Simulation summary

| Crystal | Case | Functional | Remark | Result |
|---|---|---|---|---|
| amorphous Si2N2O with 1.7 NH2, 3.4 OH and 3.4 NH per nm² | reaction NH2* + N2H4 → NHNH2* + NH3 (surface group's replacement), in-plane supercell area of 1.18 nm² | HSE06-D3(BJ)//r²SCAN+rVV10 | its edge-sharing tetrahedra may be unusually reactive; one patch of a glass that a learned potential made | theoretical band gap of the thin slab after the reaction step (surface states included, any gas-phase product removed) 5.25 eV; E_HOMO − E_vac of the slab after the reaction step with any gaseous product removed -6.41 eV; E_LUMO − E_vac of the slab after reaction, with any gaseous byproduct removed -1.17 eV |
| bare Rh(111) surface | reaction Cl* + SiMe3* → SiMe3Cl (ligand's removal by a reducing agent's fragment; following SiMe3Cl → SiMe3* + Cl*; the grafted Si is bonded to one Rh of the surface), A = 0.99 nm² per surface cell | r²SCAN+rVV10 | not checked against measurements; r2SCAN+rVV10's magnetism here may be an artefact | activation energy Ea 1.75 eV; reverse activation energy from the adsorbed products 0.76 eV; ΔE‡_overall, largest rise from any state to a subsequent one, desorption step included 1.88 eV |